Simulation summary

Task: estimate the B3LYP result for Ta₃NbAs₄ (C2).
Answer: formation energy referenced to the I41md phases of TaAs and NbAs -1.657 meV atom⁻¹